First-principles data

Ru5Al4Si (space group P4/mmm) by DFT (r2SCAN) => 4d orbital population per Ru atom (occupied states) 7.6, mean energy of the filled ruthenium 4d states measured from the Fermi level -2.30 eV, 3p orbital population per Al atom (occupied states) 2.0, mean energy of the filled aluminum 3p states measured from the Fermi level -3.79 eV, 3p orbital population per Si atom (occupied states) 2.5, mean energy of the filled silicon 3p states measured from the Fermi level -4.68 eV